Calculated properties

Compound; Space group; observed; Functional; E_f [eV/atom]
LiAlC; Pnma, No. 62; -; r2SCAN meta-GGA; -0.23
AcAlN2; P21/c; -; HSE06 hybrid DFT; -1.31
zinc-blende BP; F-43m, No. 216; formation enthalpy = -27.6 kcal/mol, or -0.598 eV/atom (cubic, 298 K); r2SCAN+rVV10; -0.49
HfMo2O8; P213; -; r2SCAN+rVV10; -2.54
IrPd2Ag; R-3m, No. 166; -; r2SCAN meta-GGA; 0.07
CsRbCdSnTe4; Fdd2, No. 43; -; r2SCAN+rVV10; -0.77
CaNd3Te4; Pm-3m, No. 221; -; r2SCAN meta-GGA; -1.72
CuGeSbTeSe2; R3m; -; HSE06 hybrid DFT; -0.15